Calculated properties

We ran DFT (PBEsol) on Cs5AuO2Se (space group P4/mmm, #123) and found that its formation energy is -1.1 eV/atom.

We ran SCAN+rVV10 on hafnium oxide (HfO2) (space group Pca2_1, #29) and found that its formation energy is -4.0 eV/atom. In the lab, HfO2 (phase not stated) shows a formation enthalpy of -1118 kJ/mol.

When Cd2MnCl6 (space group P-31m) is calculated with rVV10, the formation energy is -1.3 eV/atom.

When YNiAgZn (space group R3m, #160) is calculated with vdW-DF-C09, the formation energy is -0.3 eV/atom.

We ran PET-OMat-S (machine-learned potential) on TaMoSiC3 (space group P3m1) and found that its formation energy is 0.2 eV/atom.

We ran r2SCAN meta-GGA on NaZn4As3 (space group R-3m, #166) and found that its formation energy is -0.4 eV/atom.

We ran r2SCAN meta-GGA on PbSi3Ge4 (space group Pm, #6) and found that its formation energy is 0.1 eV/atom.

When W2IrRh (space group I4/mmm, #139) is calculated with MACE-MPA-0 (machine-learned potential), the formation energy is -0.2 eV/atom.